DFT results

formula	symmetry	functional	result
spinel CuCrTiS₄	#74	DFT (r2SCAN)	elastic modulus c11 162 GPa; elastic modulus c12 59.2 GPa; elastic modulus c13 67.2 GPa; elastic modulus c22 162 GPa; elastic modulus c23 77.0 GPa; elastic modulus c33 142 GPa
monoclinic Sr₂CoF₆	#14	r²SCAN+U	elastic modulus c46 2.0 GPa
rhombohedral CuFeF₆	#148	r²SCAN+U	elastic modulus c11 77.2 GPa; elastic modulus c12 -20.8 GPa; elastic modulus c13 32.3 GPa; elastic modulus c33 122 GPa; elastic modulus c44 63.6 GPa; elastic modulus c14 -28.8 GPa
monoclinic TiPd₄Sn	#12	DFT (r2SCAN)	elastic modulus c11 230 GPa; elastic modulus c12 158 GPa; elastic modulus c13 119 GPa; elastic modulus c22 205 GPa; elastic modulus c23 161 GPa; elastic modulus c33 193 GPa